{"compound": "amorphous In-Ga-O with In:Ga = 2:1", "system": "In atom (bonded to 5 O; 3.00 Å from the defect) at interstitial H (charge -1; as a hydroxyl; nearest metals Ga at 2.4 Å, In at 2.5 Å, In at 2.7 Å, In at 2.9 Å and In at 3.0 Å)", "method": "DFT-r2SCAN", "remark": "such values missed their lab check, which had only other elements; a learned potential made the glass; the structure isn't a minimum in HSE06; it may ionize in a larger cell; metals trap two of the electrons, and in HSE06 such forms are almost never as stable as charge +1", "¹¹⁵In NQCC (C_Q) [MHz]": 332, "quadrupolar asymmetry": 0.51}
{"compound": "amorphous In-Ga-Zn oxide (In:Ga:Zn = 3:1:1)", "system": "In atom (with a share of the trapped electrons; neighbours O at 2.13, 2.13, 2.28 and 2.31 Å; nearest metal In at 2.91 Å; 1.91 Å from the defect) at an O vacancy with one H 3.4 Å away (charge -1; as H on metal; the missing O was bonded to 2 In, 1 Ga and 1 Zn; the metals nearest to the vacant site are In at 1.9 Å, In at 1.9 Å, In at 2.5 Å, Zn at 2.5 Å and Ga at 3.3 Å)", "method": "DFT-r2SCAN", "remark": "such values missed their lab check, which had only other elements; a learned potential made the glass; metals trap two of the electrons, and in HSE06 such forms are almost never as stable as charge +1", "¹¹⁵In NQCC (C_Q) [MHz]": -317, "quadrupolar asymmetry": 0.55}
{"compound": "amorphous In-Ga-Zn oxide (In:Ga:Zn = 4:1:1)", "system": "In atom (bonded to 6 O; 3.61 Å from the defect) at interstitial H (charge -1; as H on metal; nearest metals Ga at 1.6 Å, In at 2.8 Å, In at 3.1 Å, In at 3.3 Å and Ga at 3.3 Å)", "method": "DFT-r2SCAN", "remark": "such values missed their lab check, which had only other elements; a learned potential made the glass; usually not the lowest form at this charge", "¹¹⁵In NQCC (C_Q) [MHz]": 145, "quadrupolar asymmetry": 0.33}
{"compound": "amorphous In-Ga-Zn oxide (In:Ga:Zn = 5:1:6)", "system": "In atom (bonded to 5 O at 2.02 to 2.26 Å), defect-free, quenched sample 7", "method": "DFT-r2SCAN", "remark": "such values missed their lab check, which had only other elements; a learned potential made the glass", "¹¹⁵In NQCC (C_Q) [MHz]": 180, "quadrupolar asymmetry": 0.11}
{"compound": "amorphous In-Zn-O with In:Zn = 5:1", "system": "In atom (bonded to 6 O at 2.12 to 2.30 Å), non-defective cell, melt-quench realization 6", "method": "HSE06 on r2SCAN geometries", "remark": "such values missed their lab check, which had only other elements; a learned potential made the glass", "¹¹⁵In NQCC (C_Q) [MHz]": 129}
{"compound": "a-InGaZnO (In:Ga:Zn = 10:1:1)", "system": "In atom (bonded to 6 O at 2.01 to 2.40 Å), non-defective cell, melt-quench realization 7", "method": "HSE06 on r2SCAN geometries", "remark": "such values missed their lab check, which had only other elements; a learned potential made the glass", "¹¹⁵In NQCC (C_Q) [MHz]": 266}
{"compound": "amorphous In-Zn-O with In:Zn = 1:1", "system": "In atom (bonded to 5 O; 2.11 Å from the defect) at an O vacancy holding one H (charge -1; as H on metal; the missing O was bonded to 1 In and 2 Zn; nearest metals Zn at 1.7 Å, Zn at 1.9 Å, In at 2.1 Å, Zn at 3.3 Å and Zn at 3.5 Å)", "method": "LAK on r2SCAN geometries", "remark": "such values missed their lab check, which had only other elements; a learned potential made the glass; it may ionize in a larger cell; metals trap two of the electrons, and in HSE06 such forms are almost never as stable as charge +1; the sign means little, as η is near 1", "¹¹⁵In NQCC (C_Q) [MHz]": 248}
{"compound": "am-InGaZnO4", "system": "In atom (bonded to 5 O; 3.81 Å from the defect) at an O vacancy with one H 2.6 Å away (charge -1; as H on metal; the missing O was bonded to 1 In, 1 Ga and 1 Zn; the metals nearest to the vacant site are In at 1.5 Å, Ga at 1.6 Å, Ga at 2.6 Å, Ga at 3.5 Å and Ga at 3.6 Å)", "method": "DFT-r2SCAN", "remark": "such values missed their lab check, which had only other elements; a learned potential made the glass; the structure isn't a minimum in HSE06; metals trap two of the electrons, and in HSE06 such forms are almost never as stable as charge +1", "¹¹⁵In NQCC (C_Q) [MHz]": 272, "quadrupolar asymmetry": 0.41}
{"compound": "amorphous In-Ga-Zn oxide (In:Ga:Zn = 2:3:1)", "system": "In atom (bonded to 5 O and 1 H; to 5 O without the defect; 2.01 Å from the defect) at an O vacancy holding one H (charge -1; as H on metal; the missing O was bonded to 1 In and 2 Ga; nearest metals In at 1.8 Å, Ga at 1.8 Å, Ga at 2.4 Å, Zn at 2.8 Å and In at 2.9 Å)", "method": "HSE06 on r2SCAN geometries", "remark": "such values missed their lab check, which had only other elements; a learned potential made the glass; metals trap two of the electrons, and in HSE06 such forms are almost never as stable as charge +1", "¹¹⁵In NQCC (C_Q) [MHz]": 119}
{"compound": "amorphous In-Zn-O with In:Zn = 2:1", "system": "In atom (neighbours O at 2.03, 2.09, 2.13, 2.29 and 2.35 Å; nearest metal In at 3.13 Å; 2.31 Å from the defect) at an O vacancy (charge +2; the missing O was bonded to 3 In; nearest metals In at 2.0 Å, In at 2.3 Å, Zn at 3.3 Å, In at 3.3 Å and In at 3.6 Å)", "method": "LAK on r2SCAN geometries", "remark": "such values missed their lab check, which had only other elements; a learned potential made the glass; the structure isn't a minimum in HSE06; includes a lasting rearrangement of the glass", "¹¹⁵In NQCC (C_Q) [MHz]": 412, "quadrupolar asymmetry": 0.66}
{"compound": "amorphous In-Ga-O with In:Ga = 1:1", "system": "In atom (neighbours O at 2.06, 2.10, 2.16 and 2.21 Å; H at 1.80 Å; nearest metal Ga at 3.14 Å; 1.8 Å from the defect) at an O vacancy holding two H (charge 0; as two H on metals; the missing O was bonded to 3 In and 1 Ga; nearest metals In at 1.9 Å, In at 2.1 Å, Ga at 2.4 Å, In at 2.5 Å and In at 3.9 Å)", "method": "LAK on r2SCAN geometries", "remark": "such values missed their lab check, which had only other elements; a learned potential made the glass", "¹¹⁵In NQCC (C_Q) [MHz]": -178, "quadrupolar asymmetry": 0.57}
{"compound": "amorphous In-Ga-O with In:Ga = 1:5", "system": "In atom (bonded to 4 O and 1 H; to 4 O without the defect; 2.02 Å from the defect) at interstitial H (charge -1; as H on metal; nearest metals Ga at 1.6 Å, In at 2.0 Å, In at 3.3 Å, Ga at 3.4 Å and Ga at 3.5 Å)", "method": "HSE06 on r2SCAN geometries", "remark": "such values missed their lab check, which had only other elements; a learned potential made the glass; usually not the lowest form at this charge", "¹¹⁵In NQCC (C_Q) [MHz]": -302}